{"compound": "Ag2GaSe2I", "space_group": "Cc, No. 9", "method": "r2SCAN+rVV10, averaged at 300 K", "direction-averaged hole mass [m_e]": 0.76}
{"compound": "KFeSe2", "space_group": "I-4m2, No. 119", "method": "r2SCAN, averaged at 300 K", "direction-averaged hole mass [m_e]": 0.95}
{"compound": "GaSi3P", "space_group": "R3m, No. 160", "method": "r2SCAN, averaged at 300 K", "direction-averaged hole mass [m_e]": 0.38}
{"compound": "BiGeAsO6", "space_group": "P312, No. 149", "method": "a calculation of effective masses (r2SCAN on HSE06's structure, without spin-orbit coupling)", "direction-averaged hole mass [m_e]": 0.61, "electron density-of-states effective mass [m_e]": 0.44, "electron effective mass in the lightest direction [m_e]": 0.39, "largest principal value of the conduction-band effective mass tensor [m_e]": 0.62, "energy of the next band above the CBM at the same k-point, relative to the CBM [eV]": 1.27, "valence-band DOS effective mass [m_e]": 0.97}
{"compound": "Sb2S2BrCl", "space_group": "Pmn2_1, No. 31", "method": "a calculation of effective masses (r2SCAN on HSE06+D3's structure, without spin-orbit coupling)", "direction-averaged hole mass [m_e]": 0.75, "electron density-of-states effective mass [m_e]": 1.80, "r2SCAN conduction-band effective mass in the lightest direction [m_e]": 0.28, "largest principal value of the conduction-band effective mass tensor [m_e]": 1.94, "energy of the next band above the CBM at the same k-point, relative to the CBM [eV]": 0.41, "valence-band DOS effective mass [m_e]": 1.16}
{"compound": "Ag2CdGeSe4", "space_group": "I-4, No. 82", "method": "r2SCAN+rVV10, averaged at 300 K", "direction-averaged hole mass [m_e]": 0.85}
{"compound": "InAlTeO6", "space_group": "R3, No. 146", "method": "a calculation of effective masses (r2SCAN on HSE06's structure, without spin-orbit coupling)", "direction-averaged hole mass [m_e]": 4.02, "electron density-of-states effective mass [m_e]": 0.35, "electron effective mass in the lightest direction [m_e]": 0.35, "largest principal value of the conduction-band effective mass tensor [m_e]": 0.36, "energy of the next band above the CBM at the same k-point, relative to the CBM [eV]": 4.59, "valence-band DOS effective mass [m_e]": 8.56}
{"compound": "LiZnN", "space_group": "F-43m", "method": "r2SCAN, averaged at 300 K", "direction-averaged hole mass [m_e]": 0.87}
{"compound": "RaAc2Sn2GeO10", "space_group": "P4/mmm, No. 123", "method": "a calculation of effective masses (r2SCAN on HSE06's structure, without spin-orbit coupling)", "direction-averaged hole mass [m_e]": 2.00, "electron density-of-states effective mass [m_e]": 0.27, "electron effective mass in the lightest direction [m_e]": 0.26, "largest principal value of the conduction-band effective mass tensor [m_e]": 0.32, "energy of the next band above the CBM at the same k-point, relative to the CBM [eV]": 1.07, "valence-band DOS effective mass [m_e]": 4.36}
{"compound": "Th2WTeO10", "space_group": "P-1", "method": "r2SCAN, averaged at 300 K", "direction-averaged hole mass [m_e]": 3.00}
{"compound": "SrCaTiO4", "space_group": "I4mm, No. 107", "method": "r2SCAN, averaged at 300 K", "direction-averaged hole mass [m_e]": 1.58}
{"compound": "gallium orthoarsenate", "space_group": "I-4, No. 82", "method": "r2SCAN, averaged at 300 K", "direction-averaged hole mass [m_e]": 7.37}
{"compound": "Zn2(SO4)S", "space_group": "P2_1, No. 4", "method": "r2SCAN, averaged at 300 K", "direction-averaged hole mass [m_e]": 3.04}
{"compound": "Cd2ZnTeO6", "space_group": "R3, No. 146", "method": "r2SCAN+rVV10, averaged at 300 K", "direction-averaged hole mass [m_e]": 4.61}
{"compound": "MoTeBr", "space_group": "P-1, No. 2", "method": "a calculation of effective masses (r2SCAN on HSE06+D3's structure, without spin-orbit coupling)", "direction-averaged hole mass [m_e]": 1.61, "electron density-of-states effective mass [m_e]": 1.66, "electron effective mass in the lightest direction [m_e]": 0.61, "largest principal value of the conduction-band effective mass tensor [m_e]": 3.01, "energy of the next band above the CBM at the same k-point, relative to the CBM [eV]": 0.45, "valence-band DOS effective mass [m_e]": 2.35}
{"compound": "Rb2Cu2ZrS4", "space_group": "C2/m, No. 12", "method": "a calculation of effective masses (r2SCAN on HSE06's structure, without spin-orbit coupling)", "direction-averaged hole mass [m_e]": 0.91, "electron density-of-states effective mass [m_e]": 0.78, "electron effective mass in the lightest direction [m_e]": 0.31, "largest principal value of the conduction-band effective mass tensor [m_e]": 2.57, "energy of the next band above the CBM at the same k-point, relative to the CBM [eV]": 1.36, "valence-band DOS effective mass [m_e]": 2.23}
{"compound": "ordered ReSe0.75S1.25", "space_group": "P1, No. 1", "method": "r2SCAN+rVV10, averaged at 300 K", "direction-averaged hole mass [m_e]": 1.26}
{"compound": "LaZn3N3", "space_group": "P6_3/m, No. 176", "method": "a calculation of effective masses (r2SCAN on HSE06's structure, without spin-orbit coupling)", "direction-averaged hole mass [m_e]": 0.47, "electron density-of-states effective mass [m_e]": 0.33, "electron effective mass in the lightest direction [m_e]": 0.29, "largest principal value of the conduction-band effective mass tensor [m_e]": 0.39, "energy of the next band above the CBM at the same k-point, relative to the CBM [eV]": 0.63, "valence-band DOS effective mass [m_e]": 0.64}
{"compound": "1T-SnSe2", "space_group": "P-3m1", "observed": "electron mass 2.9 m_e (trigonal, density-of-states)", "method": "a calculation of effective masses (r2SCAN on HSE06+D3's structure, without spin-orbit coupling)", "direction-averaged hole mass [m_e]": 0.63, "electron density-of-states effective mass [m_e]": 1.06, "electron effective mass in the lightest direction [m_e]": 0.29, "largest principal value of the conduction-band effective mass tensor [m_e]": 0.30, "energy of the next band above the CBM at the same k-point, relative to the CBM [eV]": 3.80, "valence-band DOS effective mass [m_e]": 2.80}
{"compound": "Bi3O2S2Cl", "space_group": "I4mm, No. 107", "method": "r2SCAN+D4, averaged at 300 K", "direction-averaged hole mass [m_e]": 0.15}
{"compound": "tristrontium silicate", "space_group": "P4/ncc, No. 130", "method": "r2SCAN, averaged at 300 K", "direction-averaged hole mass [m_e]": 2.21}
{"compound": "Cs2TlAlH6", "space_group": "Fm-3m, No. 225", "method": "a calculation of effective masses (r2SCAN on HSE06's structure, without spin-orbit coupling)", "direction-averaged hole mass [m_e]": 0.40, "electron density-of-states effective mass [m_e]": 1.59, "electron effective mass in the lightest direction [m_e]": 0.55, "largest principal value of the conduction-band effective mass tensor [m_e]": 0.55, "energy of the next band above the CBM at the same k-point, relative to the CBM [eV]": 2.44, "valence-band DOS effective mass [m_e]": 1.14}
{"compound": "cadmium(II) sulfide", "space_group": "P6_3/mmc, No. 194", "observed": "CdS (phase not stated): electron mass 0.21 m_e (weighted average over directions); CdS (wurtzite, P63mc): hole mass 0.8 m_e", "method": "a calculation of effective masses (r2SCAN on HSE06+D3's structure, without spin-orbit coupling)", "direction-averaged hole mass [m_e]": 0.61, "electron density-of-states effective mass [m_e]": 0.27, "electron effective mass in the lightest direction [m_e]": 0.21, "largest principal value of the conduction-band effective mass tensor [m_e]": 0.51, "energy of the next band above the CBM at the same k-point, relative to the CBM [eV]": 0.21, "valence-band DOS effective mass [m_e]": 3.47}
{"compound": "K2Sn2O3", "space_group": "I2_13, No. 199", "method": "r2SCAN, averaged at 300 K", "direction-averaged hole mass [m_e]": 0.27}
{"compound": "Zn2In2S5", "space_group": "R3m, No. 160", "method": "r2SCAN+rVV10, averaged at 300 K", "direction-averaged hole mass [m_e]": 0.88}
{"compound": "BiSbO2I2", "space_group": "P4mm, No. 99", "method": "r2SCAN+rVV10, averaged at 300 K", "direction-averaged hole mass [m_e]": 0.85}
{"compound": "silver aluminum disulfide", "space_group": "R3m, No. 160", "method": "r2SCAN+rVV10, averaged at 300 K", "direction-averaged hole mass [m_e]": 0.71}
{"compound": "Cu2WSe4", "space_group": "Pma2", "method": "r2SCAN+D4, averaged at 300 K", "direction-averaged hole mass [m_e]": 0.93}
{"compound": "Cs2AgAsBr6", "space_group": "Fm-3m, No. 225", "method": "r2SCAN+rVV10, averaged at 300 K", "direction-averaged hole mass [m_e]": 0.37}
{"compound": "In4GeSiS4", "space_group": "P-3m1, No. 164", "method": "a calculation of effective masses (r2SCAN on HSE06's structure, without spin-orbit coupling)", "direction-averaged hole mass [m_e]": 0.54, "electron density-of-states effective mass [m_e]": 0.28, "electron effective mass in the lightest direction [m_e]": 0.23, "largest principal value of the conduction-band effective mass tensor [m_e]": 1.09, "energy of the next band above the CBM at the same k-point, relative to the CBM [eV]": 0.22, "valence-band DOS effective mass [m_e]": 0.82}
{"compound": "LiCaAs", "space_group": "Pnma, No. 62", "method": "r2SCAN, averaged at 300 K", "direction-averaged hole mass [m_e]": 0.42}
{"compound": "Ba4Sb2O", "space_group": "I4mm", "method": "r2SCAN, averaged at 300 K", "direction-averaged hole mass [m_e]": 0.39}